Simulation summary

r2SCAN + SOC predicts that Ba3Rh2O9 (space group R-3c) has a magneto-crystalline anisotropy energy E_MCA of 1.0 meV per magnetic atom.

r2SCAN+rVV10 gives Zn(0001) on TaSi2(11−21) (C40 structure) an effective work of adhesion min(W_sep, 2γ_metal) of 1.42 J/m².

r2SCAN meta-GGA gives Ti2IrGa3 (space group P63/mmc) a modulus of the iridium nuclear quadrupole coupling e²Qq/h of 149 MHz and a highest pure quadrupole resonance frequency of iridium of 74.7 MHz.

r2SCAN+rVV10 gives La2Rh (space group P-3m1) a net magnetic moment μ of 0.00 Bohr magnetons per atom.

r2SCAN meta-GGA predicts that BaLa2Rh (space group R3m) has a heat of formation of -0.44 eV atom⁻¹.

r2SCAN with HSE06 band edges gives substitutional Co on the Hf site in SrHfO3 (space group Pnma) (under the most favorable growth conditions for the defect) a formation energy (charge -3, Fermi level at VBM) of 11.40 eV.

HSE06 + SOC gives electrons in Cu2BeSiS4 (space group I-42m) a maximum S²σ/τ at room temperature for abs(S) ≥ 100 μV/K of 20 ×10¹⁰ W/(m K² s).

r2SCAN meta-GGA gives Li2Nb2OsIrGa2 (space group P-4m2) a Vzz at the Os nucleus of 4.90 ×10²¹ V/m² and an EFG asymmetry parameter η at the Os site of 0.00.

r2SCAN meta-GGA gives MgVPt6 (space group P4/mmm) a Neel temperature of 150 K, a Curie–Weiss temperature of 206 K, a maximum magnon velocity of 24 km s⁻¹ and a magnon velocity (minimum) of 12 km s⁻¹.

r2SCAN meta-GGA predicts that the 193Ir Mössbauer parameters of SrIrAl9 (space group P63/mmc) has an Ir Mössbauer ΔEQ of -0.72 mm/s, a Vzz at the Ir nucleus of -4.70 ×10²¹ V/m² and an EFG asymmetry parameter η at the Ir site of 0.00.

r2SCAN meta-GGA predicts that ordered LaSn0.25Si0.75 (space group Cm) has a ρλ product along the least favorable axis of 36.3 ×10⁻¹⁶ Ω m².

r2SCAN with HSE06 band edges predicts that Cl on O's site in brownmillerite Sr2In2O5 (space group Ima2) (site 8c at 0.14 0.08 0.44, in the growth that favours it most) (remark: further charges may be stable) has a defect formation energy with EF halfway between the VBM and CBM of 0.54 eV.

r2SCAN + SOC predicts that Ag2Cr2RhS6 (space group C2/m) has a Cr orbital magnetic moment (spin quantization axis along [−0.23 0 1]) of -0.025 μB and a Rh orbital magnetic moment (spin quantization axis along [−0.23 0 1]) of 0.009 μB.

r2SCAN meta-GGA gives Mn2Co2Ir2AlSi (space group P-4m2) a Vzz at the Ir nucleus of -1.85 ×10²¹ V/m² and an EFG asymmetry parameter η at the Ir site of 0.94.

r2SCAN with hybrid band edges predicts that a BaO/InGaAs2 gate stack (remark: a learned potential made the glass; this method failed its lab check) has a conduction-edge offset (barrier for electrons) of 2.153 eV.

r2SCAN meta-GGA gives La2PtCuAu (space group P21/m) a Vzz at the Pt nucleus of 30.8 ×10²¹ V/m² and an EFG asymmetry parameter η at the Pt site of 0.80.

r2SCAN meta-GGA predicts that the 193Ir Mössbauer parameters of ZrIr3B2 (space group P6/mmm) has an Ir Mössbauer ΔEQ of 1.76 mm/s, a Vzz at the Ir nucleus of 11.0 ×10²¹ V/m² and an EFG asymmetry parameter η at the Ir site of 0.48.

r2SCAN meta-GGA predicts that Cs2RbOsO4 (space group C2) has a modulus of the osmium nuclear quadrupole coupling e²Qq/h of 982 MHz and a highest pure quadrupole resonance frequency of osmium of 565 MHz.

r2SCAN meta-GGA predicts that the 197Au Mössbauer parameters of Sr2Ag3Au (space group Fmmm) has an Au Mössbauer ΔEQ of 2.24 mm/s, a Vzz at the Au nucleus of 21.1 ×10²¹ V/m² and an EFG asymmetry parameter η at the Au site of 0.00.

HSE06 + SOC gives holes in La4YN5 (space group I4) a thermopower at room temperature for a doping level of 1e+18 cm⁻³ of 517 μV/K, a thermopower at room temperature for a doping level of 1e+19 cm⁻³ of 330 μV/K, a thermopower at room temperature for a doping level of 1e+20 cm⁻³ of 182 μV/K and a thermopower at room temperature for a doping level of 1e+21 cm⁻³ of 63 μV/K.

r2SCAN+rVV10 gives BaAuAs (space group P63/mmc) a modulus of the gold nuclear quadrupole coupling e²Qq/h of 642 MHz and a highest pure quadrupole resonance frequency of gold of 321 MHz.

HSE06 hybrid DFT predicts that substitutional Nb on the In site in amorphous InGaZnO4 (remark: this method failed its lab check; a learned potential made the glass; only 2 of 6 sites gave a value) has a site-to-site spread (1σ) of the (+2/0) transition level above the valence band maximum of 0.30 eV.

r2SCAN+U gives Rb2TlMo3F12 (space group C2/m) a net magnetic moment μ of 0.17 Bohr magnetons per atom.

r2SCAN meta-GGA gives Pd2Au (space group I4/mmm) a modulus of the gold nuclear quadrupole coupling e²Qq/h of 11.3 MHz and a highest pure quadrupole resonance frequency of gold of 5.67 MHz.

r2SCAN with HSE06 band edges gives substitutional Al on the Sn site in orthorhombic SrSnO3 (space group Pnma) (under the most favorable growth conditions for the defect) a defect formation energy with EF halfway between the VBM and CBM of 1.14 eV.

r2SCAN meta-GGA predicts that Ca2Cr2O5 (space group Ima2) has a Curie–Weiss temperature of -105 K.

r2SCAN+rVV10 gives Mg4MnTe4S (space group I-4) a per-axis rms displacement of Mg atoms from equilibrium at 0 K of 0.063 angstrom, a per-axis rms displacement of Mn atoms from equilibrium at 0 K of 0.053 angstrom, a per-axis rms displacement of Te atoms from equilibrium at 0 K of 0.044 angstrom and a per-axis rms displacement of S atoms from equilibrium at 0 K of 0.056 angstrom.

r2SCAN with HSE06 band edges gives an O self-interstitial in LaV2O6(IO3) (space group Pbcm) an unpaired-electron count n_unp at a net charge of +1 of 1.

r2SCAN+rVV10 shifted to the HSE06 gap gives Cs8Br4Cl3 (space group C2/m) a b-axis refractive index at 589 nm of 1.40, a n(589 nm) for E ⊥ bc of 1.41 and a refractive index for 589 nm light polarised parallel to the c-axis of 1.44.

r2SCAN meta-GGA gives ordered Mg0.5Zn0.5Pt (space group I4/mmm) a Vzz at the Pt nucleus of 22.0 ×10²¹ V/m² and an EFG asymmetry parameter η at the Pt site of 0.00.

HSE06 + SOC predicts that holes in Bi2Te3 (space group P-3m1) has a thermopower at 900 K for a doping level of 1e+19 cm⁻³ of -11 μV/K.

HSE06 hybrid DFT predicts that holes in PrCuO2 (space group R-3m) has a thermopower at 900 K for a doping level of 1e+18 cm⁻³ of 862 μV/K, a thermopower at 900 K for a doping level of 1e+19 cm⁻³ of 664 μV/K, a thermopower at 900 K for a doping level of 1e+20 cm⁻³ of 466 μV/K and a thermopower at 900 K for a doping level of 1e+21 cm⁻³ of 268 μV/K.